Q: What does DFT (PBE) give for monoclinic Tl₂YSbS₄ (P2/m, No. 10)?
A: The atomic volume is 26.6 Å³/atom.

Q: What does DFT (r2SCAN) give for PdGaO2 (P63/mmc)?
A: The atomic volume is 11.3 Å³/atom.

Task: estimate the hybrid DFT (HSE06) result for cubic Ba₂SrMoO₆ (Fm3̄m, No. 225).
Answer: atomic volume 15.8 Å³/atom

Q: What does rev-vdW-DF2 give for KNaZn2P2 (Pmma)?
A: The atomic volume is 22.3 Å³/atom.

Q: What does DFT (r2SCAN) give for Sn6As2P3S (Cmmm)?
A: The atomic volume is 22.6 Å³/atom.

Task: estimate the DFT (r2SCAN) result for tetragonal CaLaNi₂N₂ (P4̄m2, No. 115).
Answer: atomic volume 15.6 Å³/atom

Q: What does DFT (r2SCAN) give for tetragonal BaCd₂Pb₂ (I4/mmm, No. 139)?
A: The atomic volume is 31.7 Å³/atom.

Task: estimate the DFT (r2SCAN) result for Na2AuAs (Cmcm).
Answer: atomic volume 22.4 Å³/atom

Task: estimate the DFT (PBEsol) result for trigonal Ni₂BeSi₂ (P3̄m1, No. 164).
Answer: atomic volume 11.2 Å³/atom

Task: estimate the r2SCAN+rVV10 result for BaMnAsF (P4/nmm).
Answer: atomic volume 21.5 Å³/atom

Task: estimate the DFT (r2SCAN) result for cubic ScPdCu₄ (F4̄3m, No. 216).
Answer: atomic volume 13.4 Å³/atom

Task: estimate the hybrid DFT (HSE06) result for monoclinic KMoO₃F (P2₁/m, No. 11).
Answer: atomic volume 16.2 Å³/atom

Q: What does DFT (r2SCAN) give for CaZnNCl (Cmcm)?
A: The atomic volume is 20.6 Å³/atom.

Task: estimate the DFT (r2SCAN) result for rhombohedral V₂Mo₂Os (R3̄m, No. 166).
Answer: atomic volume 14.2 Å³/atom

Task: estimate the DFT (r2SCAN) result for rhombohedral Li₃PdHF₂ (R3m, No. 160).
Answer: atomic volume 9.2 Å³/atom

Q: What does rev-vdW-DF2 give for orthorhombic ScSCl (Pmmn, No. 59)?
A: The atomic volume is 22.9 Å³/atom.

Q: What does DFT (r2SCAN) give for NaBeH₃ perovskite?
A: The atomic volume is 7.3 Å³/atom.

Q: What does DFT (r2SCAN) give for orthorhombic KBr₃ (potassium tribromide) (Pnma, No. 62)?
A: The atomic volume is 33.3 Å³/atom.

Q: What does DFT (r2SCAN) give for KTa2S4 (Pmm2)?
A: The atomic volume is 22.4 Å³/atom.

Q: What does r2SCAN+rVV10 give for tetragonal Na₂PdP₂ (P4/mbm, No. 127)?
A: The atomic volume is 17.5 Å³/atom.

Task: estimate the DFT (r2SCAN) result for Ti2ZnB2 (I41/amd).
Answer: atomic volume 11.1 Å³/atom

Task: estimate the DFT (r2SCAN) result for trigonal ZrNiSiH (P3m1, No. 156).
Answer: atomic volume 11.9 Å³/atom

Q: What does r2SCAN+rVV10 give for tetragonal Pd₂HfTe₂ (I4̄2d, No. 122)?
A: The atomic volume is 24.4 Å³/atom.

Q: What does DFT (r2SCAN) give for D019 Mg₃Sn?
A: The atomic volume is 22.2 Å³/atom.